Within B3LYP-D4/C-PCM, the sixth transition state in the aqueous cleavage of the Si-N bond of Si(OSiH3)(NH2)2-NHSiH3 (a cluster model of silicon oxynitride) by H2F3⁻ (3 further explicit waters, etchant at 1 mol/L, associative path; at this point: Si-N breaks) is found to have a Si–N distance to the leaving group of 2.992 angstrom and an imag. freq. (abs. value) of 52 cm-1. the first transition state in the aqueous cleavage of the Si-N bond of SiF2-NH in the ring SiF2NH(SiH2NH)3 (a cluster model of silicon nitride) by HF with H3O⁺ (3 further explicit waters, etchant at 1 mol/L, its parts already together, associative path; at this point: Si-F forms and 2 H transfers) was studied in B3LYP-D4/C-PCM, where its Si–N distance to the leaving group equals 1.697 angstrom, its imag. freq. (abs. value) equals 131 cm-1, its Si···F distance for the bond being formed equals 2.421 angstrom and its angle between the forming bond and the leaving-group bond equals 80 deg. Within B3LYP-D4/C-PCM, the third transition state in the aqueous cleavage of the Si-N bond of Si(NH2)F2-NHSiH3 (a cluster model of silicon nitride) by H3PO4 with H3O⁺ (3 further explicit waters, etchant at 1 mol/L, its parts already together, associative path; at this point: Si-O forms) is found to have a Si–N distance to the leaving group of 1.905 angstrom, an imag. freq. (abs. value) of 80 cm-1, a Si···O distance for the bond being formed of 3.085 angstrom and an angle between the forming bond and the leaving-group bond of 93 deg. the third intermediate in the aqueous cleavage of the Si-N bond of Si(OSiH3)2(NH2)-NHSiH3 (a cluster model of silicon oxynitride) by HF with HCl (3 further explicit waters, etchant at 1 mol/L, its parts already together, associative path; at this point: adduct) was studied in B3LYP-D4/C-PCM, where its Si–N distance to the leaving group equals 1.952 angstrom, its new Si–F bond length equals 1.703 angstrom and its angle θ between the newly formed bond and the bond to the leaving group (LG) equals 88 deg. the second TS of Si-N bond scission by the H₂F₃⁻ ion in aqueous solution (Si(NHSiH₃)F₂-NHSiH₃ cluster model of silicon nitride) (3 further explicit waters, etchant at 1 mol/L, associative path; at this point: 2 H transfers) was studied in B3LYP-D4/C-PCM, where its Si–N distance to the leaving group equals 1.714 angstrom and its imag. freq. (abs. value) equals 936 cm-1. the first intermediate in the aqueous cleavage of the Si-N bond of Si(NH2)(OH)2-NHSiH3 (a cluster model of silicon nitride) by F⁻ with NH4⁺ (3 further explicit waters, etchant at 1 mol/L, its parts already together, associative path; at this point: adduct) was studied in B3LYP-D4/C-PCM, where its Si–N distance to the leaving group equals 1.745 angstrom, its new Si–F bond length equals 1.776 angstrom and its angle θ between the newly formed bond and the bond to the leaving group (LG) equals 88 deg. Within B3LYP-D4/C-PCM, the first intermediate of Si-N bond cleavage by OH⁻ in the silicon nitride cluster model SiF₃-NHSiH₃ in aqueous solution (4 further explicit waters, etchant at 1 mol/L, associative path; at this point: adduct) is found to have a Si–N distance to the leaving group of 1.744 angstrom, a new Si–O bond length of 1.671 angstrom and an angle θ between the newly formed bond and the bond to the leaving group (LG) of 124 deg. Within B3LYP-D4/C-PCM, the intermediate in NH₃-assisted hydrolysis of the Si-N bond of Si(CH₃)₃-NHSiH₃, a SiCN cluster model, in aqueous solution (3 further explicit waters, etchant at 1 mol/L, associative path; at this point: adduct) is found to have a Si–N distance to the leaving group of 1.946 angstrom, a new Si–O bond length of 2.000 angstrom and an angle θ between the newly formed bond and the bond to the leaving group (LG) of 174 deg. the second TS of Si-N bond scission by the HF₂⁻ ion in aqueous solution (SiF₃-N(SiH₃)₂ cluster model of silicon nitride) (4 further explicit waters, etchant at 1 mol/L, associative path; at this point: Si-F forms and H transfer) was studied in B3LYP-D4/C-PCM, where its Si–N distance to the leaving group equals 1.762 angstrom, its imag. freq. (abs. value) equals 114 cm-1, its Si···F distance for the bond being formed equals 2.362 angstrom and its angle between the forming bond and the leaving-group bond equals 179 deg. the fourth transition state in the aqueous cleavage of the Si-N bond of Si(OH)F2-NHSiH3 (a cluster model of silicon nitride) by F⁻ with NH4⁺ (3 further explicit waters, etchant at 1 mol/L, its parts already together, associative path; at this point: Si-N breaks) was studied in B3LYP-D4/C-PCM, where its Si–N distance to the leaving group equals 2.318 angstrom and its imag. freq. (abs. value) equals 171 cm-1.